Computed values

Q: What does transition-state theory on r2SCAN+rVV10 give for one Br atom + pristine 1L-WSe2 (1H phase, no substrate) (remark: not checked against measurements; bonds of the sheet break open; new bonds form within the sheet; the atom probably desorbs more easily than it passes; rough, by a factor of ten or more; no tunnelling)?
A: The log10 of the rate of crossing the barrier through the sheet in s⁻¹ (from where it lands, 25 °C) is -120.8, the log10 of the prefactor for crossing the barrier through the sheet in s⁻¹ (from where it lands, 25 °C) is 11.3, the log10 of the rate of crossing the barrier through the sheet in s⁻¹ (from where it lands, 400 °C) is -47.2 and the log10 of the prefactor for crossing the barrier through the sheet in s⁻¹ (from where it lands, 400 °C) is 11.4.

Task: estimate the transition-state theory on HSE06-D3(BJ) on r2SCAN+rVV10 geometries result for one H atom + pristine 1L-WS2 (1H phase, no substrate) (remark: not checked against measurements; bonds of the sheet break open; the atom probably desorbs more easily than it passes; rough, by a factor of ten or more; no tunnelling).
Answer: log10 of the rate of crossing the barrier through the sheet in s⁻¹ (from where it lands, 25 °C) -4.2 and log10 of the rate of crossing the barrier through the sheet in s⁻¹ (from where it lands, 400 °C) 5.5

Task: estimate the transition-state theory on HSE06-D3(BJ) on r2SCAN+rVV10 geometries result for a lone H atom on unsupported graphene having a 21.8° tilt boundary of pentagon-heptagon defects (remark: not checked against measurements; bonds of the sheet break open; the atom probably desorbs more easily than it passes; rough, by a factor of ten or more; no tunnelling).
Answer: log10 of the rate of crossing the barrier through the sheet in s⁻¹ (from where it lands, 25 °C) -39.6 and log10 of the rate of crossing the barrier through the sheet in s⁻¹ (from where it lands, 400 °C) -10.1

Task: estimate the transition-state theory on RPBE-D3(0) on r2SCAN+rVV10 geometries result for one NO molecule on free-standing graphene with a single-ring six-atom vacancy cluster edged by 6 C-H groups (one H per rim carbon) (remark: not checked against measurements; a lower site may be missing; rough, by a factor of ten or more; no tunnelling).
Answer: log10 of the rate of crossing the barrier through the sheet in s⁻¹ (per opening, from the gas at 1 bar, 25 °C) -16.1 and log10 of the rate of crossing the barrier through the sheet in s⁻¹ (per opening, from the gas at 1 bar, 400 °C) -4.5